La4YSc3O12 (P-1) / GGA-PBEsol / mean atomic volume 13.6 Å3/atom
(11-20) TiZnGa surface (P-6m2), thickness t = 16.7 Å / r²SCAN+SOC / work function φ 4.67 eV
Ta2Nb4As3P3 (Cm), Nb-site vanadium (site 1 of 4), on 1 of 12 sublattice sites / HSE / mean density of states in a window of roughly ±0.4 eV centred on E_F 0.173 states/eV per atom
Ca2SF2, film, in (11-20) orientation,, slab thickness of about 10 Å, surface indexed in the ordered cell / HSEsol / calculated bandgap 4.00 eV